crystal, space group, case, functional, remark, result
tetragonal HfSiO₄, "I4₁/amd, #141", "cobalt-for-hafnium substitution (Co_Hf), N↑ − N↓ equivalent to 6 μB at q = +1 and 5 μB at q = 0", HSE06, the same atoms are lower as another defect; the spin is unsure; from an extrapolated curve; such values missed their lab check, "E_rel (q = +1, from the q = 0 geometry) 1.06 eV; Huang–Rhys factor in charge state +1, starting from the geometry of charge state 0 30"
low-cristobalite SiO₂(101) carrying 4.9 single silanol (≡Si–OH) sites per nm², -, "etch step (*O)3Si(CH3) + CF3(g) → (*O)3Si(CH2•) + CHF3(g) (CF3• taking H), periodic slab with a lateral area of 1.63 nm²", rev-vdW-DF2//r2SCAN+rVV10, not checked against measurements, energy of adsorption before reaction (negative = favourable) -0.21 eV; ΔE_rxn with reactants and products at infinite separation -0.05 eV; reaction energy before product desorption (relative to isolated reactants) -0.31 eV; desorption energy of the gas-phase product 0.26 eV